Computed values

When N(CH₃)₃ transfer from adsorbed AlH₂(N(CH₃)₃) to the Al-terminated RuAl(100) surface (leaving adsorbed AlH₂) is calculated with harmonic transition-state theory on RPBE//rev-vdW-DF2 (remark: the barrier may be too low, as DFT didn't follow the whole path), the log10(k1/s⁻¹), forward step, T = 200 °C is 6.6, the log10(k1/s⁻¹), forward step, T = 300 °C is 7.8, the log10(k1/s⁻¹), forward step, T = 400 °C is 8.6 and the 300 °C reverse rate constant per site at unit coverages, log10(k/s⁻¹) is 6.2.
We ran harmonic transition-state theory on RPBE//rev-vdW-DF2 on dissociation of adsorbed Mo(NO) into Mo* and NO* on Mo(111) (remark: only an estimate, as no saddle converged) and found that its log10(k1/s⁻¹), forward step, T = 200 °C is 9.3, its log10(k1/s⁻¹), forward step, T = 300 °C is 9.9, its log10(k1/s⁻¹), forward step, T = 400 °C is 10.4 and its 300 °C reverse rate constant per site at unit coverages, log10(k/s⁻¹) is 9.4.
When SiCl₂F* → SiClF* + Cl* on the Si-terminated CoSi₂(111) surface is calculated with harmonic transition-state theory on optB88-vdW//rev-vdW-DF2 (remark: the same calculation in rev-vdW-DF2 missed its lab check on barriers), the log10(k1/s⁻¹), forward step, T = 200 °C is 8.7, the log10(k1/s⁻¹), forward step, T = 300 °C is 9.4, the log10(k1/s⁻¹), forward step, T = 400 °C is 9.9 and the 300 °C reverse rate constant per site at unit coverages, log10(k/s⁻¹) is 11.4.
When the elementary step MoN(CO)₃* → MoN(CO)₂* + CO* on the Mo/N termination of β-Mo₂N(001) is calculated with harmonic transition-state theory on rev-vdW-DF2 (remark: this method missed its lab check on barriers; no saddle, and the path may rise further), the log10(k1/s⁻¹), forward step, T = 200 °C is 8.6, the log10(k1/s⁻¹), forward step, T = 300 °C is 9.3, the log10(k1/s⁻¹), forward step, T = 400 °C is 9.8 and the 300 °C reverse rate constant per site at unit coverages, log10(k/s⁻¹) is 6.1.
When the reaction SiCl3OH* → SiCl2OH* + Cl* on Si-terminated tetragonal MoSi2(112) is calculated with harmonic transition-state theory on RPBE//rev-vdW-DF2 (remark: the reactant is unbound in this method, so this means little), the log10(k1/s⁻¹), forward step, T = 200 °C is 1.4, the log10(k1/s⁻¹), forward step, T = 300 °C is 3.2 and the log10(k1/s⁻¹), forward step, T = 400 °C is 4.5.
We ran harmonic transition-state theory on rev-vdW-DF2 on the bond scission of adsorbed BH₂ that gives BH* and H* on iridium (211) (remark: this method missed its lab check on barriers) and found that its log10(k1/s⁻¹), forward step, T = 200 °C is 13.0, its log10(k1/s⁻¹), forward step, T = 300 °C is 13.1, its log10(k1/s⁻¹), forward step, T = 400 °C is 13.1 and its 300 °C reverse rate constant per site at unit coverages, log10(k/s⁻¹) is 5.2.
When the reaction Al(CH3)2(Cp)* → Al(CH3)2* + (Cp)* on Al/Co-terminated CoAl(110) is calculated with harmonic transition-state theory on r2SCAN+rVV10//rev-vdW-DF2 (remark: the same calculation in rev-vdW-DF2 missed its lab check on barriers; a lower path, on which other bonds change too, may exist; the slab's lower magnetic state isn't used; further bonds break past the saddle), the log10(k1/s⁻¹), forward step, T = 200 °C is 10.6, the log10(k1/s⁻¹), forward step, T = 300 °C is 10.9, the log10(k1/s⁻¹), forward step, T = 400 °C is 11.2, the 300 °C reverse rate constant per site at unit coverages, log10(k/s⁻¹) is 5.7 and the log₁₀ of the surface reaction probability per collision from the gas phase at 300 °C is 0.0.
When AlH₃I* ⟶ AlH₃* + I* at the Al-terminated (110) facet of γ-phase TiAl is calculated with harmonic transition-state theory on r2SCAN+rVV10//rev-vdW-DF2 (remark: the same calculation in rev-vdW-DF2 missed its lab check on barriers; a bond is so stretched that an adsorbate may be little more than its pieces; the slab's lower magnetic state isn't used), the log10(k1/s⁻¹), forward step, T = 200 °C is 6.2, the log10(k1/s⁻¹), forward step, T = 300 °C is 7.4 and the log10(k1/s⁻¹), forward step, T = 400 °C is 8.2.
When the Al(CH₃)₃Br + TaBr₄ → Al(CH₃)₂Br + Ta(CH₃)Br₄ reaction with all species adsorbed on Al-terminated Al₃Ta(110) is calculated with harmonic transition-state theory on optB88-vdW//rev-vdW-DF2 (remark: the same calculation in rev-vdW-DF2 missed its lab check on barriers; only an estimate, as no saddle converged; further bonds break past the saddle), the log10 of the forward rate constant in s⁻¹ at 200 °C, per site at unit coverages is -6.2, the log10 of the forward rate constant in s⁻¹ at 300 °C, per site at unit coverages is -3.0, the log10 of the forward rate constant in s⁻¹ at 400 °C, per site at unit coverages is -0.7 and the 300 °C reverse rate constant per site at unit coverages, log10(k/s⁻¹) is 2.3.
We ran harmonic transition-state theory on rev-vdW-DF2 on the elementary step Ni(PF₃)₃* → Ni(PF₃)₂* + PF₃* on NiAl(110) with mixed Al/Ni termination (remark: this method missed its lab check on barriers; an earlier saddle may be higher) and found that its log10(k1/s⁻¹), forward step, T = 200 °C is 10.2, its log10(k1/s⁻¹), forward step, T = 300 °C is 10.6, its log10(k1/s⁻¹), forward step, T = 400 °C is 10.9 and its 300 °C reverse rate constant per site at unit coverages, log10(k/s⁻¹) is 7.5.
When the bond scission of adsorbed CH₂OH that gives HCHO* and H* on ruthenium (101̄5) is calculated with harmonic transition-state theory on rev-vdW-DF2 (remark: this method missed its lab check on barriers), the log10(k1/s⁻¹), forward step, T = 200 °C is 8.8, the log10(k1/s⁻¹), forward step, T = 300 °C is 9.5, the log10(k1/s⁻¹), forward step, T = 400 °C is 10.1 and the 300 °C reverse rate constant per site at unit coverages, log10(k/s⁻¹) is 3.8.
We ran harmonic transition-state theory on r2SCAN+rVV10//rev-vdW-DF2 on the reaction AlH(acac)* → Al(acac)* + H* on Rh(111) (acac: acetylacetonate) (remark: the same calculation in rev-vdW-DF2 missed its lab check on barriers; the slab's lower magnetic state isn't used) and found that its log10(k1/s⁻¹), forward step, T = 200 °C is 12.5, its log10(k1/s⁻¹), forward step, T = 300 °C is 12.7, its log10(k1/s⁻¹), forward step, T = 400 °C is 12.8 and its 300 °C reverse rate constant per site at unit coverages, log10(k/s⁻¹) is 13.1.
When C₂H₅(ads) → CH₃(ads) + CH₂(ads) on Co(0001) is calculated with harmonic transition-state theory on r2SCAN+rVV10//rev-vdW-DF2 (remark: the same calculation in rev-vdW-DF2 missed its lab check on barriers), the log10(k1/s⁻¹), forward step, T = 200 °C is 0.2, the log10(k1/s⁻¹), forward step, T = 300 °C is 2.5, the log10(k1/s⁻¹), forward step, T = 400 °C is 4.2 and the 300 °C reverse rate constant per site at unit coverages, log10(k/s⁻¹) is 3.8.
When the surface step cyclo[C(CH₂CH₃)(SiI₂)CHCHCHCH]* → cyclo[C(CH₂CH₃)(SiI)CHCHCHCH]* + I* on the Ni-terminated δ-Ni₂Si(100) surface, axes b < a < c is calculated with harmonic transition-state theory on RPBE//rev-vdW-DF2, the log10(k1/s⁻¹), forward step, T = 200 °C is 10.1, the log10(k1/s⁻¹), forward step, T = 300 °C is 10.4, the log10(k1/s⁻¹), forward step, T = 400 °C is 10.7 and the 300 °C reverse rate constant per site at unit coverages, log10(k/s⁻¹) is 5.9.
We ran harmonic transition-state theory on rev-vdW-DF2 on Al–acac cleavage in Al(CH₃CH(CH₂)CH₃)2(acac)* yielding Al(CH₃CH(CH₂)CH₃)2* + acac* on the Al/Sc-terminated Al₃Sc(111) slab (acac: acetylacetonate) (remark: this method missed its lab check on barriers; DFT didn't follow the whole path) and found that its log10(k1/s⁻¹), forward step, T = 200 °C is 9.1, its log10(k1/s⁻¹), forward step, T = 300 °C is 9.9, its log10(k1/s⁻¹), forward step, T = 400 °C is 10.4, its 300 °C reverse rate constant per site at unit coverages, log10(k/s⁻¹) is 5.8 and its log₁₀ of the surface reaction probability per collision from the gas phase at 300 °C is 0.0.
We ran harmonic transition-state theory on r2SCAN+rVV10//rev-vdW-DF2 on the reaction dmap* → CH3N(CH3)CH2CH(CH2)O* + H* on Al-terminated θ-CuAl2(001) (dmap: 1-dimethylamino-2-propoxide) (remark: the same calculation in rev-vdW-DF2 missed its lab check on barriers) and found that its log10(k1/s⁻¹), forward step, T = 200 °C is -2.5, its log10(k1/s⁻¹), forward step, T = 300 °C is 0.2 and its log10(k1/s⁻¹), forward step, T = 400 °C is 2.1.